We ran DFT (PBEsol) on the (10-10) surface plane of chromium monogermanide in P6/mmm (thickness t = 10.0 Å) and found that its surface energy is 2.04 J/m^2.
We ran r2SCAN meta-GGA on the (001) surface plane of Ag5Pd2 in C2/c (thickness t = 3.7 Å) and found that its surface energy is 1.34 J/m^2.
We ran HSE06 hybrid DFT on niobium on the titanium site (Nb_Ti) in TiGeO4 in P2/c (1/4 substitution) and found that its calculated maximum gap around the Fermi energy is 3.852 eV and its calculated energy gap between occupied and unoccupied states is 0.000 eV.
We ran r2SCAN+D3(BJ) on the (11-20) surface plane of BiCaBa2O6 in R-3 (thickness t = 12.3 Å) and found that its surface energy is 1.10 J/m^2.